mTASK predicts that ScB4N5 (space group Imm2) (remark: doubtful) has a hole mass (harmonic mean over directions) of 1.004 m_e.